| compound | symmetry | case | theory | remark | result |
|---|---|---|---|---|---|
| cubic elemental silicon | No. 227 | (111)[11-2] shear at a constant hydrostatic pressure of 8 GPa, other stress components relaxed, stress and strain relative to the hydrostatic state | PBEsol | - | shear stress (true) at 21% applied shear strain 5.21 GPa; shear stress (true) at 22.8% applied shear strain 5.21 GPa; shear stress (true) at 24.5% applied shear strain 5.21 GPa; shear stress (true) at 26.2% applied shear strain 5.15 GPa; shear stress (true) at 28% applied shear strain 4.95 GPa |
| rhombohedral lithium metaniobate | No. 161 | LiNbO3-type crystal, [1-100] shear loading on (0001), cell otherwise free to relax | PBEsol | - | shear stress (true) at 1.4% applied shear strain 0.81 GPa; shear stress (true) at 3.5% applied shear strain 1.99 GPa; shear stress (true) at 7% applied shear strain 3.88 GPa; shear stress (true) at 10.5% applied shear strain 5.39 GPa; shear stress (true) at 12.2% applied shear strain 5.85 GPa; shear stress (true) at 14% applied shear strain 6.08 GPa |
| cubic boron monoarsenide | No. 216 | under (111)[11-2] shear, all other stress components relaxed | PBEsol | - | shear stress (true) at 1.4% applied shear strain 1.59 GPa; shear stress (true) at 3.5% applied shear strain 3.86 GPa; shear stress (true) at 7% applied shear strain 7.33 GPa; shear stress (true) at 10.5% applied shear strain 10.3 GPa; shear stress (true) at 14% applied shear strain 12.5 GPa; shear stress (true) at 17.5% applied shear strain 14.2 GPa |
| monoclinic hafnium(IV) oxide | No. 14 | baddeleyite-type, a < b < c setting, β = 100°, relaxed (pure) shear on the (011)[100] slip system | r2SCAN | past the peak, where the crystal may have given way | shear stress (true) at 12.2% applied shear strain 7.94 GPa |
| Ge | Fd-3m | ordered alloy with Si on 1 of 8 Ge sites, neutral Ge7Si cell of symmetry P-43m, in shear on (111) along [11-2], other stresses relaxed | r2SCAN | - | shear stress (true) at 1.4% applied shear strain 0.69 GPa; shear stress (true) at 3.5% applied shear strain 1.65 GPa; shear stress (true) at 7% applied shear strain 3.08 GPa; shear stress (true) at 10.5% applied shear strain 4.30 GPa; shear stress (true) at 14% applied shear strain 5.15 GPa; shear stress (true) at 17.5% applied shear strain 5.79 GPa |
| cubic elemental tantalum | No. 229 | under (110)[001] shear, all other stress components relaxed | RPBE | past the first instability in r2SCAN | shear stress (true) at 38.5% applied shear strain 13.8 GPa |
| monoclinic gallium sesquioxide | No. 12 | β-Ga2O3 structure, b < c < a, β = 104°, (100)[011] shear, other stress components relaxed | RPBE | - | shear stress (true) at 1.4% applied shear strain 1.06 GPa; shear stress (true) at 3.5% applied shear strain 2.66 GPa; shear stress (true) at 7% applied shear strain 5.29 GPa; shear stress (true) at 10.5% applied shear strain 7.86 GPa; shear stress (true) at 14% applied shear strain 10.3 GPa; shear stress (true) at 17.5% applied shear strain 12.4 GPa |
| aluminium nitride | No. 186 | ordered alloy with Zn substituting for 1 of 8 Al atoms, wurtzite, charge-neutral Al7ZnN8 supercell, space group P3m1, (10-10)[-12-10] shear, other stress components relaxed | RPBE | the magnetic moment jumps along the path | shear stress (true) at 21% applied shear strain 15.0 GPa; shear stress (true) at 24.5% applied shear strain 15.4 GPa; shear stress (true) at 26.2% applied shear strain 15.2 GPa; shear stress (true) at 28% applied shear strain 14.1 GPa |
| cubic palladium | No. 225 | under (111)[11-2] shear, all other stress components relaxed | PBEsol | - | shear stress (true) at 21% applied shear strain 2.29 GPa; shear stress (true) at 24.5% applied shear strain 1.86 GPa |
| cubic molybdenum | No. 229 | (112)[-1-11] shear at a constant hydrostatic pressure of 4 GPa, other stress components relaxed, stress and strain relative to the hydrostatic state | RPBE | - | shear stress (true) at 19.2% applied shear strain 15.3 GPa; shear stress (true) at 21% applied shear strain 14.7 GPa |
| rhombohedral lithium metatantalate | No. 161 | LiNbO3-type crystal, [-1100] shear loading on (0001), cell otherwise free to relax | RPBE | past the first instability in r2SCAN | shear stress (true) at 17.5% applied shear strain 8.57 GPa |
| hexagonal carborundum | No. 186 | 4H polytype, pure shear stress on the (10-11) plane in the [-12-10] direction | r2SCAN | - | shear stress (true) at 21% applied shear strain 35.6 GPa; shear stress (true) at 24.5% applied shear strain 38.5 GPa; shear stress (true) at 28% applied shear strain 40.1 GPa; shear stress (true) at 31.5% applied shear strain 40.3 GPa; shear stress (true) at 35% applied shear strain 39.3 GPa |
| gallium monoarsenide | No. 216 | ordered alloy with Be substituting for 1 of 8 Ga atoms, charge-neutral Ga7BeAs8 cell with F-43m symmetry, sheared on the (111) plane in the [11-2] direction, remaining stresses relaxed to zero | r2SCAN | - | shear stress (true) at 21% applied shear strain 5.18 GPa; shear stress (true) at 24.5% applied shear strain 5.67 GPa; shear stress (true) at 28% applied shear strain 6.06 GPa; shear stress (true) at 31.5% applied shear strain 6.37 GPa; shear stress (true) at 35% applied shear strain 6.60 GPa; shear stress (true) at 38.5% applied shear strain 6.70 GPa |
| cubic gold | No. 225 | under (111)[-1-12] shear, all other stress components relaxed | RPBE | - | shear stress (true) at 1.4% applied shear strain 0.17 GPa; shear stress (true) at 3.5% applied shear strain 0.47 GPa; shear stress (true) at 7% applied shear strain 1.02 GPa |
| cubic elemental rhodium | No. 225 | under (110)[001] shear, all other stress components relaxed | PBEsol | - | shear stress (true) at 1.4% applied shear strain 3.00 GPa; shear stress (true) at 3.5% applied shear strain 7.42 GPa; shear stress (true) at 7% applied shear strain 14.5 GPa; shear stress (true) at 10.5% applied shear strain 20.8 GPa |
| tetragonal tungsten silicide | No. 139 | C11b structure, (011)[100] shear, all other stress components relaxed | RPBE | past the first instability in r2SCAN | shear stress (true) at 17.5% applied shear strain 24.9 GPa; shear stress (true) at 19.2% applied shear strain 24.1 GPa; shear stress (true) at 21% applied shear strain 22.5 GPa |
| carbon | No. 227 | ordered alloy with N substituting for 1 of 16 C atoms, charge-neutral C15N cell with R3m symmetry, sheared on the (111) plane in the [11-2] direction, remaining stresses relaxed to zero | r2SCAN | the cell distorts with no load, and only one orientation of that was followed | shear stress (true) at 9.6% applied shear strain 33.6 GPa |
| cubic tantalum(III) nitride | No. 225 | under (111)[11-2] shear, all other stress components relaxed | RPBE | in r2SCAN the structure is unstable, or nearly so, even before it's strained | shear stress (true) at 14% applied shear strain 6.64 GPa |
| cubic cadmium(II) telluride | No. 216 | under (111)[11-2] shear, all other stress components relaxed | PBEsol | - | shear stress (true) at 21% applied shear strain 1.45 GPa; shear stress (true) at 24.5% applied shear strain 1.56 GPa; shear stress (true) at 28% applied shear strain 1.64 GPa; shear stress (true) at 31.5% applied shear strain 1.69 GPa; shear stress (true) at 35% applied shear strain 1.75 GPa; shear stress (true) at 38.5% applied shear strain 1.79 GPa |
| MgO | Fm-3m | in shear on (001) along [110], other stresses relaxed | PBEsol | - | shear stress (true) at 1.4% applied shear strain 2.04 GPa; shear stress (true) at 3.5% applied shear strain 5.08 GPa; shear stress (true) at 7% applied shear strain 9.94 GPa; shear stress (true) at 10.5% applied shear strain 14.4 GPa; shear stress (true) at 14% applied shear strain 18.1 GPa; shear stress (true) at 17.5% applied shear strain 21.0 GPa |
| trigonal silicon(IV) oxide | No. 152 | alpha-quartz form, pure shear stress on (0001) along [-12-10], cell otherwise relaxed | RPBE | the indices depend on the axes' setting, which may be turned 180° about c from the usual one | shear stress (true) at 1.4% applied shear strain 0.65 GPa; shear stress (true) at 3.5% applied shear strain 1.60 GPa; shear stress (true) at 5.2% applied shear strain 2.31 GPa; shear stress (true) at 7% applied shear strain 3.14 GPa; shear stress (true) at 7.9% applied shear strain 3.66 GPa; shear stress (true) at 8.8% applied shear strain 4.20 GPa |
| tetragonal moly disilicide | No. 139 | C11b crystal, (110)[1-11] shear loading, hydrostatic confining pressure held at 4 GPa, other stresses relaxed, stress and strain exclude the hydrostatic preload | PBEsol | - | shear stress (true) at 1.4% applied shear strain 2.73 GPa; shear stress (true) at 3.5% applied shear strain 6.79 GPa; shear stress (true) at 7% applied shear strain 13.2 GPa; shear stress (true) at 10.5% applied shear strain 19.0 GPa; shear stress (true) at 14% applied shear strain 23.7 GPa; shear stress (true) at 17.5% applied shear strain 27.4 GPa |
| rhombohedral aluminum(III) oxide | No. 167 | corundum phase, relaxed shear deformation on the (01-12) plane in the [01-1-1] direction | PBEsol | - | shear stress (true) at 1.4% applied shear strain 2.45 GPa; shear stress (true) at 3.5% applied shear strain 6.06 GPa; shear stress (true) at 7% applied shear strain 11.9 GPa; shear stress (true) at 10.5% applied shear strain 17.5 GPa; shear stress (true) at 14% applied shear strain 22.7 GPa; shear stress (true) at 17.5% applied shear strain 27.5 GPa |
| GaN | P63mc | ordered alloy with In on 1 of 6 Ga sites, wurtzite structure, neutral Ga5InN6 cell of symmetry P31m, in shear on (10-10) along [-12-10], other stresses relaxed | r2SCAN | - | shear stress (true) at 1.4% applied shear strain 1.42 GPa; shear stress (true) at 3.5% applied shear strain 3.51 GPa; shear stress (true) at 7% applied shear strain 6.82 GPa; shear stress (true) at 10.5% applied shear strain 9.90 GPa; shear stress (true) at 14% applied shear strain 12.6 GPa; shear stress (true) at 17.5% applied shear strain 14.8 GPa |